Computed values

compound, symmetry, system, functional, remark, result
isolated Ne⁰–Fe⁰ atom pair, -, "lowest electronic state found, relative to the separated-atom limit", scalar-relativistic MP2, not checked against measurements, interaction energy at a separation of 0.45 Å 719.4 eV; interaction energy at a separation of 0.5 Å 514.3 eV; interaction energy at a separation of 0.6 Å 282.8 eV; interaction energy at a separation of 0.7 Å 169.7 eV; interaction energy at a separation of 0.8 Å 107.7 eV; interaction energy at a separation of 0.9 Å 69.29 eV
amorphous SiO2 with 4.1 OH per nm², -, "reaction O-H* + SiH4 → O-SiH3* + H2, 1.45 nm² cell", ωB97M-V//r²SCAN+rVV10, not checked against measurements; one patch of a glass that a learned potential made; the slab has a lower form, "ΔE, separated reactants → adsorbed products -0.89 eV; reaction energy between isolated reactants and isolated products -0.85 eV; gaseous product desorption energy 0.03 eV"
"plasma-free ALD of Rh on Rh(111) with (ethylcyclopentadienyl)(1,3-cyclohexadiene)Rh(I) pulsed first, CH₃CH₂I second and H₂ third", -, "doses: 10 Pa for 2 s then 100 Pa for 10 s then 100 Pa for 10 s, with 5 s purges, chd: 1,3-cyclohexadiene", a mean-field microkinetic model on rev-vdW-DF2 (worse than guessing on published processes), "this model missed its lab check; the model has no sink for the precursor's carbon, so any that stays limits growth; no sign that the precursor is stable; the precursor may go on decomposing, so the real window may end far lower; the film may be impure; by-products leave only because the model's crowding weakens their binding", "maximum deposition temperature within the ALD window, scanned from 50 to 400 °C 400 °C"
"model native oxide of Mo: a-MoO₃, 4.1 OH nm⁻²", -, "reaction O-H* + Mo(NtBu)2(NMe2)2 → O-Mo(NtBu)(NHtBu)(NMe2)2* (Mo(NtBu)2(NMe2)2 = bis(tert-butylimido)bis(dimethylamido)molybdenum), 1.46 nm² supercell", rev-vdW-DF2//r²SCAN+rVV10, not checked against measurements; one patch of a glass that a learned potential made, "ΔE, separated reactants → adsorbed products -1.96 eV"
the reaction BH2N(CH3)2* → N(CH3)2* + BH2* on Mo(110), -, -, rev-vdW-DF2, not checked against measurements, "reaction energy relative to isolated adsorbed species, without coadsorbate interactions 0.37 eV"
LiNbO3-type LiTaO₃, -, ruthenium at an interstitial site, HSE, a lower state may be missing; less sure for a partly filled d or f shell; the host's gap is unsure; this method missed its lab check, transition level ε(3+/4+) measured from the VBM 2.28 eV; transition level ε(3+/4+) measured down from the CBM 3.20 eV; transition level ε(2+/3+) measured from the VBM 2.81 eV; transition level ε(2+/3+) measured down from the CBM 2.68 eV; transition level ε(0/2+) measured from the VBM 4.68 eV; transition level ε(0/2+) measured down from the CBM 0.81 eV
4H-SiC, -, "arsenic-magnesium pair (As_Si–Mg_Si), 4H polytype, charge +1, Cs symmetry, local vibrational mode: the 3rd highest of 4, mostly of atoms other than the defect's Mg, in a phonon gap", r²SCAN, "its lab check passed, but had no case like this", harmonic isotopic frequency shift on replacing ²⁴Mg with ²⁶Mg at the defect's Mg site -1.1 1/cm; change in harmonic vibrational frequency when carbon-13 replaces one carbon-12 atom 2.10 Å from the defect's magnesium -14.8 1/cm
polar orthorhombic (Pca21) HfO2 with La on 6.25% of the cation sites and Ta on 6.25% of the cation sites, -, "(001) film at -2% biaxial strain, one quasi-random Hf28La2Ta2O64 cell, single domain, axis 1 the long one and 3 along the polarization as counted from fluorite", r²SCAN+rVV10, not checked against measurements, C44 96 GPa; C55 101 GPa; C66 148 GPa
baddeleyite-type HfO₂, -, "fluorine-hydrogen pair (F_O–Hᵢ), 3-fold Hf-coordinated O site, mean distance 2.08 Å, total magnetic moment 0 μB for q = +2 and 1 μB for q = +1", HISS, one charge is never the lowest (negative U); the pair isn't bound at some charges; the host also self-traps holes; such values missed their lab check, "vertical PL energy, valence band hole captured by the defect at q = +1 4.92 eV"
non-crystalline In–Ga–Zn oxide with [In]:[Ga]:[Zn] = 5:1:3, -, "O atom (neighbours Ga at 1.81 Å (which has 4 O), Zn at 1.93 Å (4 O), In at 2.08 Å (5 O); 2.86 Å from the defect) at an O vacancy holding one H (charge +1; as H on metal; the missing O was bonded to 2 In, 1 Ga and 1 Zn; nearest metals Ga at 2.0 Å, In at 2.3 Å, In at 2.5 Å, Zn at 2.5 Å and In at 3.4 Å)", LAK on r²SCAN geometries, such values missed their lab check; a learned potential made the glass, ¹⁷O NMR quadrupolar coupling parameter C_Q 4.13 MHz; electric field gradient asymmetry parameter 0.28
Ru_Pd in Pd(111) (site depth 4.5 Å), -, -, rev-vdW-DF2, -, height h of Ru above the top atoms of the bare surface -4.50 Å; Ru off-centering distance 0.01 Å; shortest d(Ru–Pd) 2.71 Å; QTAIM charge of Ru 0.33 e; maximum host-atom displacement 0.05 Å
oxidation of the SiGe model compound Ge(SiH₃)F₂–H at the Ge–H bond with HO₂⁻ in aqueous solution, -, "3 extra explicit H2O, [etchant] = 1 M, multistep oxidation pathway", ωB97M-V/SMD//B3LYP-D4, "this method missed its lab check; probably too high, as this functional overestimates saddles with a long O-O bond; ωB97M-V's barriers for Ge and SiGe are far above those from measured etch rates", ΔG‡ component at 25 °C from the electronic energy in vacuum 150.5 kJ/mol; continuum solvation contribution to ΔG‡ at 25 °C -8.4 kJ/mol; ZPE part of the Gibbs barrier (25 °C) -14.1 kJ/mol; thermal enthalpy component of the free energy barrier at 25 °C 1.7 kJ/mol; activation entropy term −TΔS‡ at 25 °C -3.8 kJ/mol
OsOCl₂ → OsCl₂ + O (gas phase), -, -, B2GP-PLYP-D3(BJ)//ωB97X-D3(BJ), not checked against measurements, energy required to break the bond at T = 0 K 6.01 eV
Ga diffusion along the Σ5 (310)[001] symmetric tilt grain boundary in fcc Au, -, -, GGA-PBEsol, the same calculation in r2SCAN missed its lab check, substitutional gallium energy relative to the most stable gallium state there 0.00 eV; energy of the Ga–vacancy complex on Au sites above the most stable Ga configuration there 0.31 eV; energy of the Ga interstitial/interstitialcy relative to the lowest-energy Ga configuration there 0.36 eV
the gas-phase addition Nb((CH3)3CN)(N(CH3)2)3 + NH3 → Nb((CH3)3CNH)(N(CH3)2)3(NH2), -, -, ωB97X-D3(BJ), -, entropy change from separated reactants to the transition state on the singlet potential energy surface at 298 K and 1 bar -150.2 J/(mol K); ΔE_ZPE (singlet TS minus separated reactants) -4.4 kJ/mol
polar Pca2₁ ZrO₂ containing Mg on 3.12% of cation sites together with compensating O-site vacancies on 1.56% of O sites, -, "(111) thin film, in-plane biaxial strain +1%, one Zr₃₁MgO₆₃ quasirandom supercell, homogeneous ferroelectric switching with the path passing through the tetragonal polymorph", r²SCAN+rVV10, this method missed its lab check; real films switch at far lower fields, "ideal coercive field from the steepest point of the switching energy profile, forward 8.0 MV/cm; ideal coercive field from the steepest point of the switching energy profile, backward 6.1 MV/cm"
gaseous antimony triiodide (SbI3), -, "Sb atom (bonded to 3 I), gas phase, single molecule", r²SCAN+rVV10, -, d_Sb-I 2.73 Å
"CHC(a) → CH(a) + C(a), NbSi₂(101̄2), Si termination", -, -, RPBE//rev-vdW-DF2, -, reaction barrier measured from the adsorbed reactant 1.25 eV
"O vacancy in a stack of amorphous Al₂O₃ sandwiched between Mo(110) electrodes, with an excess of 6.2 O per nm²", -, "in amorphous Al₂O₃, 3.9 Å from the outermost electrode layer at interface 2, site with 3 Al nearest neighbours, areal density 8.9×10¹³ cm⁻²", HSE, one site in one model, "number of electrons donated to the metal gate by the defect, Bader partitioning 1.04; nearest Al-Al distance spanning the vacancy 3.03 Å"
Ir-on-Ir(111) thermal ALD with the Ir(C₂H₄)₂(acac) half-cycle followed by the Si₂H₆ half-cycle, -, "doses: 10 Pa for 2 s then 100 Pa for 10 s, with 5 s purges, acac: acetylacetonate", a mean-field microkinetic model on optB88-vdW//rev-vdW-DF2 (worse than guessing on published processes), "this model missed its lab check; the model has no sink for the precursor's carbon, so any that stays limits growth; unlimited, CVD-like growth from an endless supply of gas, with solid SiC favoured", net Ir growth per cycle at 300 °C 0.22 atoms/nm²; net Ir growth per cycle at 400 °C 2.3 atoms/nm²
I atom adsorbed on the N/Ti-terminated (100) surface of TiN, -, -, RPBE//rev-vdW-DF2, the same calculation in rev-vdW-DF2 missed its lab check, adsorption energy E_ads (negative = bound) -2.56 eV; formation energy referenced to gas-phase HI and H₂ -1.53 eV
RuSi, No. 221, silicon self-interstitial, RPBE + defect scattering theory, not checked against measurements; may not be converged with the cell's size, dilute-limit defect resistivity per at.% 17.4 μΩ cm per at.%
rhombohedral perovskite LaAlO₃, -, "vacant lanthanum site, lowest-energy configuration for each charge state", DD-r²SCAN, "rough, as the host's stress is far from linear; not checked against measurements", "pressure coefficient of the (-1/-2) transition level relative to the valence band maximum -2 meV/GPa; pressure coefficient of the (-1/-2) transition level relative to the conduction band, as depth below the CBM -6 meV/GPa"
ZrN, No. 225, "free-standing 1.72 nm thick (111) film, 13-layer slab, Zr-terminated on both sides", r²SCAN, "magnetic here, unlike the bulk, perhaps spuriously", "optimized spacing between layers 1 and 2, counted from the top surface 1.293 Å; optimized spacing between layers 2 and 3, counted from the top surface 1.279 Å; optimized spacing between layers 3 and 4, counted from the top surface 1.350 Å"
polar o-phase (Pca21) HfO₂(001) with RuAl(110) top and bottom contacts shorted together, -, "film: 8 cation layers, single domain, electrodes: CsCl-type RuAl strained to film, interfaces: abrupt, polarization reference: cubic fluorite", PBEsol on r²SCAN+rVV10 geometries, the same calculation in HSE06 missed its lab check, conduction-band offset from the electrode Fermi level (P away from the interface) 1.61 eV; electron Schottky barrier height with polarization pointing toward the interface 2.03 eV; hole barrier height for polarization directed away from the interface 2.81 eV; hole barrier Φh at the interface with positive bound polarization charge 2.39 eV
TaN, P-6m2, "WC-type structure, under a constant hydrostatic pressure of 4 GPa, in tension along [2-1-10], other stresses relaxed, stress and strain counted from the hydrostatic state", r²SCAN, -, true stress σ at a tensile strain of 1% 5.93 GPa; true stress σ at a tensile strain of 2.5% 14.4 GPa; true stress σ at a tensile strain of 5% 27.4 GPa; true stress σ at a tensile strain of 7.5% 38.0 GPa; true stress σ at a tensile strain of 10% 47.0 GPa; true stress σ at a tensile strain of 12.5% 54.3 GPa
amorphous In-Zn oxide (In:Zn = 1:3), -, "Zn atom (bonded to 3 O; 2.12 Å from the defect) at an O vacancy (charge 0; the missing O was bonded to 2 In and 2 Zn; nearest metals In at 1.4 Å, Zn at 2.1 Å, In at 2.7 Å, Zn at 3.2 Å and Zn at 3.3 Å)", r²SCAN, such values missed their lab check; a learned potential made the glass; includes a lasting rearrangement of the glass, ⁶⁷Zn quadrupolar coupling constant C_Q -15.0 MHz; electric field gradient asymmetry parameter 0.04
reaction SiH3* → SiH2* + H* on Si-terminated ZrSi2(021) (axes c < a < b), -, -, optB88-vdW//rev-vdW-DF2, the same calculation in rev-vdW-DF2 missed its lab check, reaction barrier measured from the adsorbed reactant 0.59 eV
free-standing (101) slab of tetragonal (P42/nmc) ZrO₂ with 5 cation layers, -, "indexed with a = 3.6 Å, b = 3.6 Å, c = 5.2 Å, coverage of 1 HCl per 45 Å² on each surface", LDA on r²SCAN+rVV10 geometries, not checked against measurements; sensitive to the arrangement of H, abs(E_vac(top face) − E_vac(bottom face)) 0.01 eV
WSi₂, -, "(3 2 -1) surface, C11b structure, unreconstructed, vicinal to (110), second lowest-energy edge termination in PBEsol at midway chemical potentials, whose least coordinated atom is Si with 5 neighbours, with 1 more Si atom per period than the crystal and its terraces would have", r²SCAN+rVV10 on rescaled PBEsol geometries, not checked against measurements, electron work function 4.81 eV
the gas-phase reaction Si(OtBu)4 + H2S → Si(OtBu)3(SH) + tBuOH, -, -, PBE0-D3(BJ), not checked against measurements, reaction enthalpy at 298 K 54.3 kJ/mol; ΔS_rxn at 298 K and 1 bar 52 J/(mol K)
ZrI₃⁻ formation by electron attachment to gas-phase ZrI₄ with loss of a neutral iodine atom, -, -, ωB97M-V//ωB97X-D3(BJ), not checked against measurements; a ground state's spin is unsure, 0 K thermochemical threshold energy 1.29 eV